Calculated properties

tetragonal Co2 Cu1 Pt3 in P4/mmm, no. 123, (101) face, 10.4 Å thick film
functional: DFT-r2SCAN
magnetic moment: 0.85 μB/atom